When neutral Ti_Zr in titanium zirconium carbide (Ti4Zr2C5) (R-3m) (33-atom supercell, referenced to the pure elements) is calculated with DFT (r2SCAN), the formation energy is 0.7 eV.
We ran MS1 on a (311)-oriented alpha-Cr surface (5.5 Å thick film) and found that its density of states N(E) averaged over approximately E_F ± 0.2 eV is 0.923 states/eV per atom.